Compound  Symmetry  Theory  Sommerfeld coefficient γ [mJ/(mol K²)]
L12 YbIn<sub>3</sub>  -  PBEsol with the coupling to phonons  4.91
hexagonal SrAuSb  P-6m2, hexagonal  PBEsol with the coupling to phonons  2.71
cubic LiLu<sub>2</sub>In  Fm-3m, cubic  PBEsol with the coupling to phonons  7.03
HfHg  P4/nmm  PBEsol with the coupling to phonons  7.12